Formula	Space group	Case	Method	Remark	Result	experiment
RbCdIrBr4Cl2	C2	-	HSE06	-	crystal density 4.303 g/cm3; mean NN distance 2.550 Å; unit-cell parameter a 6.711 Å; lattice parameter b 11.90 Å; cell length c 7.554 Å; lattice angle β of the conventional cell 93.33 degrees	-
Fr2MoAgBr6	Fm-3m	-	PBEsol+SOC	-	net magnetization 0.3 μ_B/atom	-
N4S5	P21	-	TASK	doubtful	hole conductivity effective mass (directional harmonic mean) 2.437 m_e	-
Zn$_2$HfSiO$_6$	R3	-	r²SCAN+D3(BJ)-ATM	-	atomic volume 10 A^3/atom	-
Heusler TiCu$_2$Al	-	+0.8% biaxial strain in the (001) plane	r2SCAN	-	density of states N(E) averaged over approximately E$_F$ ± 0.2 eV 0.400 states/eV per atom; ⟨v$_F$⟩ 5.279 10⁵ m/s; ΔE vs. the undeformed cell 0.547 meV atom⁻¹; direction-averaged in-plane stress σ$_{ip}$ (positive for tension) 1.030 GPa	-
Nb$_2$Zr$_4$B$_3$C	C2	-	r2SCAN	-	crystal density 6.280 g/cm3; mean NN distance 2.290 Å; unit-cell parameter a 5.851 Å; lattice parameter b 9.915 Å; cell length c 5.837 Å; lattice angle β of the conventional cell 111.6 degrees	-
ordered Mg$_{0.5}$Zn$_{0.5}$PbBr$_4$	C2/m	-1.5% uniaxial strain along [010]	PET-MAD-S 1.6+D3(BJ) (machine-learned potential)	without LO-TO splitting	top zone-centre optical mode 232 cm-1	-
spinel magnesium orthogermanate	-	-3% uniaxial strain along [001]	PBEsol	-	calculated E$_g$^dir 3.282 eV	Mg2GeO4 (spinel, Fd-3m): optical gap = 5.1 eV (film, spectroscopic ellipsometry)
Sc$_4$SiSe$_3$	I4/mmm	+2% uniaxial strain along [100], other dimensions held	PBEsol	-	lowest ω$_{opt}$(Γ) (< 0 if imaginary) 92.43 cm-1	-
Be$_3$Cd$_2$Zn$_2$S$_7$	R3m	-	r2SCAN	without LO-TO splitting	top zone-centre optical mode 639 cm-1	-
MgMnPt4Au2N2	I4/mmm	on the lattice of MgMnNi4Au2N2	r2SCAN	-	calculated band gap E$_g$ 0.0 eV	-
Zr$_3$V$_3$SiAs$_2$	P-62m	-	r2SCAN	-	density of states N(E) averaged over approximately E$_F$ ± 0.2 eV 0.387 states/eV per atom; DOS spin polarization near E$_F$ 7.01 %; maximum spin magnetic moment on a single atom 1.496 Bohr magnetons	-